Computed values

Compound  Space group  Theory  Result
Ni3Pt12Zn  P4/mmm  r2SCAN  average Bader charge of Ni 0.55 e; average Bader charge of Pt -0.21 e; average Bader charge of Zn 0.81 e
Sr2Ag4Sn3Bi  P-4m2  r2SCAN  absolute value of the nuclear quadrupole coupling constant of bismuth 369 MHz; highest NQR transition frequency for Bi 61.6 MHz
Cs₄K₃BaCl₈  No. 166  r²SCAN+rVV10  ratio of absorption cross-section to particle volume for a small sphere suspended in water at wavelengths of 400 to 700 nm 0.85 μm²/μm³; ratio of absorption cross-section to particle volume for a small sphere suspended in water at wavelengths of 700 to 1350 nm 2.9 μm²/μm³
PdAs₂  No. 58  r2SCAN  E_form -0.32 eV/atom
Sr₂YInTe₅  No. 36  r²SCAN+rVV10  E_form -1.49 eV/atom
Zn₅In₂Te₈  No. 119  r²SCAN+rVV10  convex hull distance ΔE_hull 10 meV per atom; E_coh per atom 2.74 eV/atom; crystal density 5.70 g/cc; formation energy with SOC -0.487 eV/atom
LiPb₂BrCl₄  No. 12  r²SCAN shifted to the HSE06 gap+SOC  long-wavelength refractive index 2.22; high-frequency relative permittivity 4.94; optical constant n at 589 nm 2.34; zero-frequency electronic birefringence Δn(0) 0.192; birefringence Δn at 589 nm 0.249; Abbe number Vd 13
V₃Rh₅  No. 65  r2SCAN  average Bader charge of V 1.17 e; average Bader charge of Rh -0.70 e